Calculated properties

| compound | symmetry | functional | result |
|---|---|---|---|
| AuMg11Sr | C2/m, #12 | DFT (r2SCAN) | principal EFG component V_zz at the Au site -2.47 ×10²¹ V/m²; η of the EFG at Au 0.16 |
| PtNiY2 | P21/m, #11 | DFT (r2SCAN) | principal EFG component V_zz at the Pt site 15.4 ×10²¹ V/m²; η of the EFG at Pt 0.49 |
| PtRh | C2/m, #12 | DFT (r2SCAN) | principal EFG component V_zz at the Pt site 1.13 ×10²¹ V/m²; η of the EFG at Pt 0.01 |
| AuAgRbBr6 | P1, #1 | r²SCAN+rVV10 | principal EFG component V_zz at the Ag site 1.48 ×10²¹ V/m²; η of the EFG at Ag 0.44 |
| LaY2Mg | P4mm | DFT (r2SCAN) | principal EFG component V_zz at the La site -6.14 ×10²¹ V/m²; η of the EFG at La 0.16; modulus of the lanthanum nuclear quadrupole coupling e²Qq/h 30.6 MHz; highest La NQR frequency 6.54 MHz; principal EFG component V_zz at the Mg site 0.12 ×10²¹ V/m²; η of the EFG at Mg 0.36 |
| Ba2PdAu | P21/m | DFT (r2SCAN) | principal EFG component V_zz at the Au site 19.0 ×10²¹ V/m²; η of the EFG at Au 0.33 |
| AuCuCa4 | C2/c, #15 | DFT (r2SCAN) | principal EFG component V_zz at the Au site -13.9 ×10²¹ V/m²; η of the EFG at Au 0.14 |
| PtPd5Fe4 | P4/mmm, #123 | DFT (r2SCAN) | principal EFG component V_zz at the Pt site -1.86 ×10²¹ V/m²; η of the EFG at Pt 0.00 |
| NaHgAlCl4 | P21/m | r²SCAN+rVV10 | principal EFG component V_zz at the Hg site -2.13 ×10²¹ V/m²; η of the EFG at Hg 0.44 |
| U3HgCs2S8 | Cm, #8 | r²SCAN+rVV10 | principal EFG component V_zz at the Hg site -10.7 ×10²¹ V/m²; η of the EFG at Hg 0.73; modulus of the mercury nuclear quadrupole coupling e²Qq/h 100 MHz; highest Hg NQR frequency 54.3 MHz |
| OsNiRaO6 | P312, #149 | r²SCAN+U | principal EFG component V_zz at the Os site -3.61 ×10²¹ V/m²; η of the EFG at Os 0.02; modulus of the osmium nuclear quadrupole coupling e²Qq/h 75.1 MHz; highest Os NQR frequency 37.5 MHz |
| PtY6Te2 | P-62m, #189 | r²SCAN+rVV10 | principal EFG component V_zz at the Pt site 32.6 ×10²¹ V/m²; η of the EFG at Pt 0.00 |
| Zn3AuBa | I4mm, #107 | DFT (r2SCAN) | principal EFG component V_zz at the Au site -10.4 ×10²¹ V/m²; η of the EFG at Au 0.00 |
| Sr2Au2In3 | C2/m | DFT (r2SCAN) | principal EFG component V_zz at the Au site 10.7 ×10²¹ V/m²; η of the EFG at Au 0.56 |
| ScMgPdPt | P4mm | DFT (r2SCAN) | principal EFG component V_zz at the Pt site -7.00 ×10²¹ V/m²; η of the EFG at Pt 0.00 |
| Ir2RhNi2 | C2/m, #12 | DFT (r2SCAN) | principal EFG component V_zz at the Ir site 2.93 ×10²¹ V/m²; η of the EFG at Ir 0.91; modulus of the iridium nuclear quadrupole coupling e²Qq/h 57.8 MHz; highest Ir NQR frequency 32.6 MHz |